Compound; Symmetry; Method; Remark; Result
ScAlO3(100)/orthorhombic BaTiO3(010); -; r2SCAN+rVV10 with HSE06 band edges; -; "VBO (ScAlO3 relative to BaTiO3) -0.393 eV; CBO (ScAlO3 relative to BaTiO3) 2.63 eV"
1L-CdCl2/1L-phosphorene; -; r2SCAN+rVV10; -; "binding energy E_b 12.1 meV/Å²; interlayer distance d 3.46 Å; interlayer dipole step -0.0823 eV"
Cu(110)/tetragonal GeO2(110); -; r2SCAN+rVV10; -; "shortest distance across the interface 1.97 Å; dipole potential step across the interface -1.71 eV"
P63/mmc Al5C3N(0001) on Fm-3m ThO2(111); -; r2SCAN+rVV10; -; "interfacial work of separation 0.815 J m⁻²; shortest distance across the interface 1.94 Å; dipole potential step across the interface 0.878 eV"
Mg(0001)/NaYS2(10-14); -; r2SCAN+rVV10; -; "shortest distance across the interface 2.58 Å; dipole potential step across the interface 0.701 eV"
R-3 Ba2BiSbO6(11-20) on P63/mmc MoSe2(0001); -; r2SCAN+rVV10 with HSE06 band edges; -; "VBO (Ba2BiSbO6 relative to MoSe2) -0.429 eV; CBO (Ba2BiSbO6 relative to MoSe2) 0.871 eV"
Ta(110) on HfO2(210) (polar orthorhombic hafnia type); -; r2SCAN+rVV10; -; equilibrium interfacial distance d_0 1.38 Å
ZnTe(110)/ScAl3C3(0001); -; r2SCAN+rVV10; -; "interfacial work of separation 1.54 J m⁻²; shortest distance across the interface 2.10 Å; dipole potential step across the interface 3.22 eV"
Fm-3m Cu(110) on Pm-3m Ca3SnO(110); -; r2SCAN+rVV10 with HSE06 band edges; this method failed a lab check: a barrier's change between two metals on one substrate; "n-SBH 0.628 eV; p-SBH -0.387 eV"
BaMoO4(101)/hexagonal CdSe(10-10); -; r2SCAN+rVV10; -; "interfacial work of separation 0.467 J m⁻²; shortest distance across the interface 2.28 Å; dipole potential step across the interface -1.56 eV"
Sc2Ge2O7 (scandium pyrogermanate); P21/c, No. 14; a fit to the RPA's screening (on r2SCAN's bands); -; screening wave vector 1.40 Å⁻¹
Cu(001) on WO3(001) (monoclinic tungsten trioxide structure); -; r2SCAN+rVV10; -; equilibrium interfacial distance d_0 1.55 Å
Ni(111) on zircon-structured ZrSiO4(101); -; r2SCAN+rVV10 with HSE06 band edges; -; n-SBH 3.02 eV
YScO3(100)/HfGeTe4(010); -; r2SCAN+rVV10 with HSE06 band edges; -; "VBO (YScO3 relative to HfGeTe4) -2.74 eV; CBO (YScO3 relative to HfGeTe4) 2.91 eV"
VN(100)/YAlO3(100); -; r2SCAN+rVV10; -; "shortest distance across the interface 2.00 Å; dipole potential step across the interface 0.181 eV"
Rb2Np3Te6; C2/m; r²SCAN; -; "crystallographic density D_x 5.90 g/cc; signed distance to the hull of all other phases (positive above) 17 meV/atom; E_coh per atom 3.98 eV atom⁻¹"
ZnSe(110)/CeO2(110); -; r2SCAN+rVV10; -; "interfacial work of separation 1.11 J m⁻²; shortest distance across the interface 1.96 Å; dipole potential step across the interface 2.37 eV"
AlNbO4(001)/LiI(111); -; r2SCAN+rVV10; -; "interfacial work of separation 0.512 J m⁻²; shortest distance across the interface 1.96 Å; dipole potential step across the interface -0.543 eV"
R-3m Bi3Se4(0001) on Pmmn Ag3Sn(001); -; r2SCAN+rVV10; -; "interfacial work of separation 0.591 J m⁻²; shortest distance across the interface 2.78 Å; contact potential difference 0.360 eV"
CdO(100)/BaGeF6(01-12); -; r2SCAN+rVV10 with HSE06 band edges; -; "VBO (CdO relative to BaGeF6) 4.36 eV; CBO (CdO relative to BaGeF6) -3.32 eV"
Nb(110) on wurtzite-structured BeO(10−10); -; r2SCAN+rVV10; -; equilibrium interfacial distance d_0 2.37 Å
Li(110)/TiSb2(110); -; r2SCAN+rVV10; -; "interfacial work of separation 1.81 J m⁻²; shortest distance across the interface 2.63 Å; contact potential difference -1.45 eV"
InAsP (93.75% P)/MgSeTe (6.25% Te) heterojunction grown on InP(110); -; HSE06 + SOC; -; "VBO (InAs0.0625P0.9375 relative to MgSe0.9375Te0.0625) 1.10 eV; calculated band gap E_g of InAs0.0625P0.9375 1.31 eV; calculated band gap E_g of MgSe0.9375Te0.0625 3.20 eV"
LaZn5(0001) contact on ilmenite-type CaSnO3(0001); -; r2SCAN+rVV10 with HSE06 band edges; this method failed a lab check: a barrier's change between two metals on one substrate; "n-SBH 0.176 eV; p-SBH 4.63 eV"
trigonal Pr2O3(0001)/TiO2(110) [P42/mnm]; -; r2SCAN+rVV10; -; "interfacial work of separation 1.71 J m⁻²; shortest distance across the interface 1.77 Å; dipole potential step across the interface -0.851 eV"
KMgH3(110)/CuGaSe2(101), coincidence cell 2; -; r2SCAN+rVV10; -; "interfacial work of separation 0.921 J m⁻²; shortest distance across the interface 1.57 Å; dipole potential step across the interface -1.38 eV"
Fm-3m TiN(100) on P4/nmm PrOI(001); -; r2SCAN+rVV10 with HSE06 band edges; "this method failed a lab check: a barrier's change between two metals on one substrate; 4f levels left out"; "n-SBH 0.582 eV; p-SBH 3.74 eV"
Ta(110)/Bi4Si3O12(110); -; r2SCAN+rVV10; -; "shortest distance across the interface 2.08 Å; dipole potential step across the interface 0.920 eV"
ZnSe(100)/hexagonal ZnS(10-10) [4H polytype]; -; r2SCAN+rVV10 with HSE06 band edges; -; "VBO (ZnSe relative to ZnS) 0.819 eV; CBO (ZnSe relative to ZnS) -0.281 eV"
In4Se3(010)/Ba2ZnN2(001); -; r2SCAN+rVV10 with HSE06 band edges; -; "VBO (In4Se3 relative to Ba2ZnN2) -0.234 eV; CBO (In4Se3 relative to Ba2ZnN2) -0.794 eV"
Sc2Fe3Si (10-11); P63/mmc, No. 194; r²SCAN; -; E_surf 2.1 J m⁻²
ZrB2(10-11)/BaAgP(0001); -; r2SCAN+rVV10; this method failed a lab check: work of separation; interfacial work of separation 0.849 J m⁻²